Calculated properties

crystal, symmetry, system, theory, result
Ca3Pt7Al2, C2/m, "neutral Al-on-Ca antisite (20-fold site), periodic cell with 36 atoms", r2SCAN meta-GGA, density of states within about 0.4 eV of the Fermi level 0.376 states/eV per atom
Ba8Pd3Cu, R-3m, "neutral Pd vacancy, periodic cell with 24 atoms", HSE06 hybrid DFT, density of states within about 0.4 eV of the Fermi level 0.728 states/eV per atom
Sc4IrCu2Al, R-3m, "Ag incorporated on the Cu sublattice, 1 out of 8", HSE06 hybrid DFT, density of states within about 0.4 eV of the Fermi level 0.478 states/eV per atom
SrLa3Zn2, P4/mmm, "Mg incorporated on the Zn sublattice, 1 out of 8", r2SCAN meta-GGA, density of states within about 0.4 eV of the Fermi level 1.086 states/eV per atom
Au8Ag3Ga2, Cmmm, "neutral Ga-on-Au antisite (9-fold site), 26-atom cell", SG4, density of states within about 0.4 eV of the Fermi level 0.332 states/eV per atom
Pd5InSe, P4/mmm, "Sn incorporated on the In sublattice, 1 out of 4", SG4, density of states within about 0.4 eV of the Fermi level 0.472 states/eV per atom
Hf4TaSe10, P-1, -, SCAN+rVV10, density of states within about 0.4 eV of the Fermi level 0.263 states/eV per atom
Ca2Au3Zn4Al, P-4m2, "neutral Al-on-Au antisite (8-fold site), periodic cell with 30 atoms", optB88-vdW, density of states within about 0.4 eV of the Fermi level 0.423 states/eV per atom
MgLaAgSi2, I-4m2, "neutral Si-on-Mg antisite, periodic cell with 25 atoms", DFT (PBEsol), density of states within about 0.4 eV of the Fermi level 0.425 states/eV per atom
Sn2CdHgS4, P2/m, -, vdW-DF-C09, density of states within about 0.4 eV of the Fermi level 0.201 states/eV per atom
MgPt5Ag2, C2/m, "neutral B interstitial, 32-atom cell", HSE06 hybrid DFT, density of states within about 0.4 eV of the Fermi level 0.459 states/eV per atom
Rh3CoAl4, P4/mmm, -, r2SCAN meta-GGA, density of states within about 0.4 eV of the Fermi level 0.246 states/eV per atom; spin polarisation near the Fermi level 23.83 %; largest spin moment on one atom 0.701 μB